We ran vdW-DF2 on TaCl5 adsorbed on bare NiAl(110) (coverage 1.08 per nm², intact) and found that its length of the shortest adsorbate-to-surface Ta-Ni bond is 2.53 Å.